amorphous C90Si10 at 3.203 g/cm³; r²SCAN+rVV10 (remark: a learned potential made the glass); elastic modulus (E) 582 GPa; average atomic coordination 3.80; mean bond distance 1.608 Å; formation energy relative to the pure elements 0.602 eV/atom; pressure (−Tr(σ)/3) 11 GPa
amorphous C75H25 at 1.807 g/cm³; r²SCAN+rVV10 (remark: a learned potential made the glass); elastic modulus (E) 131 GPa; average atomic coordination 3.12; mean bond distance 1.433 Å; formation energy relative to the pure elements 0.283 eV/atom; pressure (−Tr(σ)/3) 0.19 GPa
glassy SiC4 (2.038 g/cm3); r²SCAN+rVV10 (remark: a learned potential made the glass); elastic modulus (E) 164 GPa; average atomic coordination 3.25; mean bond distance 1.664 Å; formation energy relative to the pure elements 0.563 eV/atom; pressure (−Tr(σ)/3) -3.0 GPa
glassy CH (2.073 g/cm3); r²SCAN+rVV10 (remark: a learned potential made the glass); elastic modulus (E) 200 GPa; average atomic coordination 3.70; mean bond distance 1.498 Å; formation energy relative to the pure elements 0.143 eV/atom; pressure (−Tr(σ)/3) 21 GPa
glassy silicon-carbon-hydrogen (25 at.% Si, 55 at.% C and 20 at.% H, 2.647 g/cm3); r²SCAN+rVV10 (remark: a learned potential made the glass); elastic modulus (E) 248 GPa; mean bond distance 1.778 Å; formation energy relative to the pure elements 0.286 eV/atom; pressure (−Tr(σ)/3) 6.4 GPa
glassy boron-nitrogen-hydrogen (59 at.% B, 33 at.% N and 8 at.% H, 2.444 g/cm3); r²SCAN+rVV10 (remark: a learned potential made the glass); elastic modulus (E) 286 GPa; average atomic coordination 3.85; mean bond distance 1.590 Å; formation energy relative to the pure elements -0.529 eV/atom; pressure (−Tr(σ)/3) 3.8 GPa
glassy C-B-N (30 at.% B and 30 at.% N, balance C, 3.372 g/cm3); r²SCAN+rVV10 (remark: a learned potential made the glass); elastic modulus (E) 691 GPa; average atomic coordination 3.78; mean bond distance 1.521 Å; formation energy relative to the pure elements -0.00360 eV/atom; pressure (−Tr(σ)/3) 32 GPa
glassy silicon-carbon-hydrogen (16 at.% Si, 68 at.% C and 16 at.% H, 2.042 g/cm3); r²SCAN+rVV10 (remark: a learned potential made the glass); elastic modulus (E) 151 GPa; average atomic coordination 3.34; mean bond distance 1.660 Å; formation energy relative to the pure elements 0.403 eV/atom; pressure (−Tr(σ)/3) -1.4 GPa
glassy Si (2.262 g/cm3); r²SCAN+rVV10 (remark: a learned potential made the glass); elastic modulus (E) 120 GPa; average atomic coordination 3.97; mean bond distance 2.364 Å; formation energy relative to the pure elements 0.240 eV/atom; pressure (−Tr(σ)/3) -1.1 GPa
glassy silicon-carbon-hydrogen (49 at.% Si, 40 at.% C and 11 at.% H, 2.428 g/cm3); r²SCAN+rVV10 (remark: a learned potential made the glass); elastic modulus (E) 190 GPa; mean bond distance 1.961 Å; formation energy relative to the pure elements 0.180 eV/atom; pressure (−Tr(σ)/3) -7.5 GPa
glassy C0.62H0.17Si0.11O0.1 (2.124 g/cm3); r²SCAN+rVV10 (remark: a learned potential made the glass); elastic modulus (E) 145 GPa; average atomic coordination 3.15; mean bond distance 1.552 Å; formation energy relative to the pure elements -0.144 eV/atom; pressure (−Tr(σ)/3) 1.4 GPa
glassy silicon-carbon-hydrogen (20 at.% Si, 54 at.% C and 26 at.% H, 1.998 g/cm3); r²SCAN+rVV10 (remark: a learned potential made the glass); elastic modulus (E) 115 GPa; mean bond distance 1.744 Å; formation energy relative to the pure elements 0.254 eV/atom; pressure (−Tr(σ)/3) -0.019 GPa
glassy B0.55C0.45 (2.836 g/cm3); r²SCAN+rVV10 (remark: a learned potential made the glass); elastic modulus (E) 457 GPa; average atomic coordination 4.65; mean bond distance 1.649 Å; formation energy relative to the pure elements 0.398 eV/atom; pressure (−Tr(σ)/3) 14 GPa
glassy Si0.64C0.17N0.14O0.05 (2.610 g/cm3); r²SCAN+rVV10 (remark: a learned potential made the glass); elastic modulus (E) 175 GPa; mean bond distance 2.039 Å; formation energy relative to the pure elements -0.247 eV/atom; pressure (−Tr(σ)/3) -3.4 GPa
glassy carbon-hydrogen (85 at.% C and 15 at.% H, 2.401 g/cm3); r²SCAN+rVV10 (remark: a learned potential made the glass); elastic modulus (E) 347 GPa; average atomic coordination 3.34; mean bond distance 1.481 Å; formation energy relative to the pure elements 0.451 eV/atom; pressure (−Tr(σ)/3) 1.8 GPa
amorphous B49Si35C16 at 2.464 g/cm³; r²SCAN+rVV10 (remark: a learned potential made the glass); elastic modulus (E) 208 GPa; mean bond distance 1.931 Å; formation energy relative to the pure elements 0.306 eV/atom; pressure (−Tr(σ)/3) -3.7 GPa
glassy silicon-carbon-hydrogen (31 at.% Si, 64 at.% C and 5 at.% H, 2.364 g/cm3); r²SCAN+rVV10 (remark: a learned potential made the glass); elastic modulus (E) 204 GPa; mean bond distance 1.784 Å; formation energy relative to the pure elements 0.455 eV/atom; pressure (−Tr(σ)/3) -3.7 GPa
glassy Si-N-B (12 at.% N and 8 at.% B, balance Si, 2.483 g/cm3); r²SCAN+rVV10 (remark: a learned potential made the glass); elastic modulus (E) 129 GPa; mean bond distance 2.191 Å; formation energy relative to the pure elements 0.0707 eV/atom; pressure (−Tr(σ)/3) 1.1 GPa
amorphous B60H20Si20 at 2.270 g/cm³; r²SCAN+rVV10 (remark: a learned potential made the glass); elastic modulus (E) 184 GPa; average atomic coordination 5.47; mean bond distance 1.880 Å; formation energy relative to the pure elements 0.187 eV/atom; pressure (−Tr(σ)/3) 4.5 GPa
glassy C-Si (46 at.% Si, balance C, 2.310 g/cm3); r²SCAN+rVV10 (remark: a learned potential made the glass); elastic modulus (E) 192 GPa; mean bond distance 1.909 Å; formation energy relative to the pure elements 0.381 eV/atom; pressure (−Tr(σ)/3) -10 GPa
glassy silicon-carbon-hydrogen (76 at.% Si, 6 at.% C and 18 at.% H, 2.363 g/cm3); r²SCAN+rVV10 (remark: a learned potential made the glass); elastic modulus (E) 110 GPa; average atomic coordination 4.02; mean bond distance 2.291 Å; formation energy relative to the pure elements 0.218 eV/atom; pressure (−Tr(σ)/3) 4.3 GPa
amorphous B49Si37C14 at 2.229 g/cm³; r²SCAN+rVV10 (remark: a learned potential made the glass); elastic modulus (E) 155 GPa; mean bond distance 1.952 Å; formation energy relative to the pure elements 0.357 eV/atom; pressure (−Tr(σ)/3) -6.1 GPa
glassy Si-N-C (25 at.% N and 14 at.% C, balance Si, 2.462 g/cm3); r²SCAN+rVV10 (remark: a learned potential made the glass); elastic modulus (E) 164 GPa; mean bond distance 1.988 Å; formation energy relative to the pure elements -0.249 eV/atom; pressure (−Tr(σ)/3) -5.4 GPa
glassy Te0.75Se0.2As0.05; r²SCAN+rVV10 (remark: a learned potential made the glass); elastic modulus (E) 17.3 GPa; average atomic coordination 2.25; mean bond distance 2.732 Å; formation energy relative to the pure elements 0.109 eV/atom